{"formula": "intermetallic YPtGa₃", "sg": "I4mm", "xc": "r²SCAN", "wavelength of the dip in reflectivity [nm]": 400, "R at the reflectance dip [%]": 49}
{"formula": "zinc indium fluoride (Zn₂In₂F₇)", "sg": "C2/m", "xc": "r²SCAN", "wavelength of the dip in reflectivity [nm]": 610, "R at the reflectance dip [%]": 8}